Simulation summary

Task: estimate the HISS result for O_i point defect near the interface of a-SiO$_{2}$ on a-InGaZnO$_{4}$ (a-InGaZnO$_{4}$, 4.7 Å from interface 1, neighbours 1 Ga + 1 In + 1 O at q = +2, 2 Ga + 2 In at q = -2) (remark: one site in one model; shallow levels aren't counted; includes a wider rearrangement of the stack; the defect moves or rebonds away from this site; its depth differs with its charge).
Answer: preferred charge state for a Fermi level at the valence band top of amorphous InGaZnO$_{4}$ 2 e and equilibrium defect charge in the n-type limit, E$_{F}$ = E$_{C}$ of amorphous InGaZnO$_{4}$ -2 e

Q: What does DFT-HSE06 give for Zn on Al's site near the interface of amorphous Al2O3 on amorphous InGaZnO4 (1.3 Å into the amorphous Al2O3 from interface 2, at a site bonded to 4 O) (remark: one site in one model; shallow levels aren't counted)?
A: The preferred charge state for a Fermi level at the valence band top of amorphous InGaZnO$_{4}$ is 0.00 e and the equilibrium defect charge in the n-type limit, E$_{F}$ = E$_{C}$ of amorphous InGaZnO$_{4}$ is -1 e.